Compound  Method  Remark  Reaction energy for separately adsorbed reactants and products [eV]
surface reaction Ti(NH$_{2}$)(HI)I$_{3}$_ads → Ti(NH$_{2}$)I$_{3}$_ads + HI_ads at the N/Ti-terminated (100) surface of TiN  RPBE//rev-vdW-DF2  this method puts whole depositions too far uphill; a pose with a barely broken bond is lower  -1.20